r2SCAN-D4//ωB97X-D3(BJ) run on gaseous Si(OMe)3(OAc), name: (acetato)trimethoxysilane (remark: not checked against measurements; the ion is at best metastable) finished: adiabatic electron affinity = -0.26 eV, anion vertical detachment energy = 1.85 eV
r2SCAN-D4//ωB97X-D3(BJ) run on gaseous Co(CO)2(NO)(NH3), name: amminedicarbonyl(nitrosyl)cobalt (remark: not checked against measurements; the ion is at best metastable) finished: adiabatic electron affinity = 0.61 eV, anion vertical detachment energy = 1.30 eV
B2GP-PLYP-D3(BJ)//ωB97X-D3(BJ) run on gaseous SeEt2, name: diethylselenium (remark: not checked against measurements; the ion is at best metastable) finished: adiabatic electron affinity (the anion is in loosely held pieces) = -0.64 eV, anion vertical detachment energy (the anion is in loosely held pieces) = 1.89 eV
PBE0-D3(BJ)//ωB97X-D3(BJ) run on gaseous MoO(Me-amd), name: (N,N'-dimethylacetamidinato)oxomolybdenum (remark: not checked against measurements; a ground state's spin is unsure) finished: adiabatic electron affinity = 0.23 eV, anion vertical detachment energy = 0.29 eV